Calculated properties

tetragonal Fe2VGe (space group I4/mmm) | PET-OMat-S (machine-learned potential) | mean atomic volume: 11.7 Å³/atom